Q: What does PBEsol+U give for LiRuF6 (space group P312)?
A: The lowest optical-branch frequency at the BZ center (negative for an imaginary mode) is 109.7 cm^-1.

Q: What does r2SCAN give for Cu2HgSnSeSTe2 (space group P1)?
A: The crystal density is 6.381 g/cc, the average distance from each atom to its closest neighbor is 2.449 angstrom, the lattice parameter along the a axis is 5.984 angstrom, the unit cell dimension b is 5.987 angstrom, the lattice parameter c is 7.218 angstrom and the average distance from Se to its 4 nearest neighbors is 2.546 angstrom.

Q: What does TM give for WMo2 (space group Fmmm)?
A: The mean atomic volume is 15.7 Å³ per atom.

Task: estimate the r²SCAN+D3(BJ) result for ZrSn2S2Se4 (space group C2/m).
Answer: conduction-band effective mass 0.85 m₀

Task: estimate the r2SCAN result for AgYZn4 (space group P6/mmm).
Answer: ΔHf -0.27 eV per atom

Q: What does r²SCAN+SOC give for V4W (space group I4/m)?
A: The density of states within about 0.2 eV of the Fermi energy is 1.342 states/eV per atom.

Task: estimate the r2SCAN result for chalcopyrite BeSnAs2 (space group I-42d).
Answer: crystal density 5.182 g/cc, average distance from each atom to its closest neighbor 2.363 angstrom, lattice parameter along the a axis 5.612 angstrom, lattice parameter c 11.29 angstrom and average nearest-neighbor distance at the 4-coordinate Be site 2.278 angstrom

Q: What does LDA give for NiMoF6 (space group R-3) (remark: doubtful: it relaxed to a cell whose proportions differ from the given one's by over 8%)?
A: The bulk modulus K is 80 GPa.

Q: What does PBEsol give for V4C3O (space group Cmmm)?
A: The density of states within about 0.2 eV of the Fermi energy is 0.487 states/eV per atom, the arithmetic mean of the Voigt and Reuss shear moduli is 187.2 GPa, the modulus of elasticity (Hill average) is 464.9 GPa, the Hill-averaged Poisson ratio is 0.242, the polycrystalline P-wave velocity is 9.564 km/s and the S-wave velocity of the polycrystalline material is 5.583 km/s.

Task: estimate the HSE06 result for Sr2N2Cl (space group C2/c).
Answer: mean atomic volume 20.0 Å³ per atom

Q: What does LDA give for MoVC2 (space group P63/mmc)?
A: The ΔHf is -0.23 eV per atom.

Q: What does PET-OMAD-S (machine-learned potential) give for ZrSn2Ga (space group I4/mmm)?
A: The elastic stiffness coefficient c44 is 18.84 GPa, the Hill-averaged Poisson ratio is 0.351, the polycrystalline P-wave velocity is 3.978 km/s, the S-wave velocity of the polycrystalline material is 1.908 km/s and the Debye temperature from elastic constants is 232.3 K.

Q: What does HSE06 give for AlVO4 (aluminum vanadate) (space group Cmcm)?
A: The theoretical band gap is 4.70 eV.

Q: What does HSE06 give for LiSe8 (space group C2)?
A: The theoretical band gap is 0.00 eV.

Q: What does PBEsol give for ZnSc4P4S (space group R3m)?
A: The mean atomic volume is 24.1 Å³ per atom.

Q: What does PET-OMat-S (machine-learned potential) give for Sc8Si3C3 (space group C2)?
A: The bulk modulus K is 76 GPa.